{"compound": "K3Rh9In3Sn8", "space_group": "R-3m, #166", "method": "r²SCAN+rVV10", "elongation of the Wulff polyhedron": 1, "fractional area of the dominant set of symmetry-equivalent faces on the Wulff polyhedron [%]": 73}
{"compound": "double perovskite La2ZnRhO6", "method": "DFT (r2SCAN)", "elongation of the Wulff polyhedron": 1.05, "equilibrium morphology flatness": 1.01, "fractional area of the dominant set of symmetry-equivalent faces on the Wulff polyhedron [%]": 24, "average surface energy γ_avg of the Wulff particle [J m-2]": 1.31, "5 nm particle formation energy [eV/atom]": -2.375, "sphericity of the Wulff shape": 0.95}
{"compound": "FeMoO4Cl", "space_group": "P4/nmm", "method": "r²SCAN+U+rVV10", "elongation of the Wulff polyhedron": 1, "equilibrium morphology flatness": 1.47, "fractional area of the dominant set of symmetry-equivalent faces on the Wulff polyhedron [%]": 31, "average surface energy γ_avg of the Wulff particle [J m-2]": 0.43, "5 nm particle formation energy [eV/atom]": -1.617, "sphericity of the Wulff shape": 0.90}
{"compound": "Cs2Sb3As3Te", "space_group": "P2_1/c, #14", "method": "r²SCAN+rVV10", "elongation of the Wulff polyhedron": 1.12, "equilibrium morphology flatness": 1.01, "fractional area of the dominant set of symmetry-equivalent faces on the Wulff polyhedron [%]": 24, "sphericity of the Wulff shape": 0.95}
{"compound": "Ca3Cd2As4", "space_group": "C2/m, #12", "method": "r²SCAN+rVV10", "elongation of the Wulff polyhedron": 1.06, "equilibrium morphology flatness": 1.13, "fractional area of the dominant set of symmetry-equivalent faces on the Wulff polyhedron [%]": 22, "average surface energy γ_avg of the Wulff particle [J m-2]": 0.81, "5 nm particle formation energy [eV/atom]": -0.794, "sphericity of the Wulff shape": 0.93}
{"compound": "ScHf6N8", "space_group": "Fm-3m, #225", "method": "r²SCAN+rVV10", "elongation of the Wulff polyhedron": 1, "equilibrium morphology flatness": 1, "average surface energy γ_avg of the Wulff particle [J m-2]": 1.92, "5 nm particle formation energy [eV/atom]": -1.793}
{"compound": "V7S8", "space_group": "P3_121, #152", "method": "DFT (r2SCAN)", "elongation of the Wulff polyhedron": 1.03, "equilibrium morphology flatness": 1, "average surface energy γ_avg of the Wulff particle [J m-2]": 1.02, "5 nm particle formation energy [eV/atom]": -1.168, "sphericity of the Wulff shape": 0.91}
{"compound": "ZrTaC", "space_group": "C2/m, #12", "method": "DFT (r2SCAN)", "elongation of the Wulff polyhedron": 1.03, "equilibrium morphology flatness": 1.09, "fractional area of the dominant set of symmetry-equivalent faces on the Wulff polyhedron [%]": 41, "average surface energy γ_avg of the Wulff particle [J m-2]": 2.29, "5 nm particle formation energy [eV/atom]": -0.366, "sphericity of the Wulff shape": 0.90}
{"compound": "La4C9", "space_group": "R3c, #161", "method": "DFT (r2SCAN)", "elongation of the Wulff polyhedron": 1}
{"compound": "NiIr11PtCdSn12Bi2", "space_group": "R3m, #160", "method": "DFT (r2SCAN)", "elongation of the Wulff polyhedron": 1, "equilibrium morphology flatness": 2.12, "fractional area of the dominant set of symmetry-equivalent faces on the Wulff polyhedron [%]": 52, "average surface energy γ_avg of the Wulff particle [J m-2]": 0.83, "5 nm particle formation energy [eV/atom]": -0.067, "sphericity of the Wulff shape": 0.79}
{"compound": "LaYAl2O6", "space_group": "P2_1/m, #11", "method": "DFT (r2SCAN)", "elongation of the Wulff polyhedron": 1.11, "equilibrium morphology flatness": 1.08, "fractional area of the dominant set of symmetry-equivalent faces on the Wulff polyhedron [%]": 31, "average surface energy γ_avg of the Wulff particle [J m-2]": 1.57, "5 nm particle formation energy [eV/atom]": -3.466, "sphericity of the Wulff shape": 0.93}
{"compound": "DyFeO3", "space_group": "Pnma, #62", "method": "r²SCAN+U", "elongation of the Wulff polyhedron": 1.05, "equilibrium morphology flatness": 1.03, "fractional area of the dominant set of symmetry-equivalent faces on the Wulff polyhedron [%]": 64, "average surface energy γ_avg of the Wulff particle [J m-2]": 1.42, "5 nm particle formation energy [eV/atom]": -2.772, "sphericity of the Wulff shape": 0.92}
{"compound": "SnV16S24", "space_group": "P-1, #2", "method": "DFT (r2SCAN)", "elongation of the Wulff polyhedron": 1.56, "equilibrium morphology flatness": 3.68, "fractional area of the dominant set of symmetry-equivalent faces on the Wulff polyhedron [%]": 68, "average surface energy γ_avg of the Wulff particle [J m-2]": 0.27, "5 nm particle formation energy [eV/atom]": -1.147, "sphericity of the Wulff shape": 0.61}
{"compound": "YPt2B2C", "space_group": "I4/mmm", "method": "DFT (r2SCAN)", "elongation of the Wulff polyhedron": 1.18, "equilibrium morphology flatness": 1, "fractional area of the dominant set of symmetry-equivalent faces on the Wulff polyhedron [%]": 89, "average surface energy γ_avg of the Wulff particle [J m-2]": 1.30, "5 nm particle formation energy [eV/atom]": -0.555, "sphericity of the Wulff shape": 0.87}
{"compound": "Na2Sc24Sb6N21", "space_group": "C2/m, #12", "method": "DFT (r2SCAN)", "elongation of the Wulff polyhedron": 1.01, "equilibrium morphology flatness": 2.29, "fractional area of the dominant set of symmetry-equivalent faces on the Wulff polyhedron [%]": 50, "average surface energy γ_avg of the Wulff particle [J m-2]": 0.78, "5 nm particle formation energy [eV/atom]": -1.730, "sphericity of the Wulff shape": 0.76}
{"compound": "Zr5Pb2B8", "space_group": "P-3m1", "method": "DFT (r2SCAN)", "elongation of the Wulff polyhedron": 1, "equilibrium morphology flatness": 11.53, "fractional area of the dominant set of symmetry-equivalent faces on the Wulff polyhedron [%]": 86, "average surface energy γ_avg of the Wulff particle [J m-2]": 0.47, "sphericity of the Wulff shape": 0.41}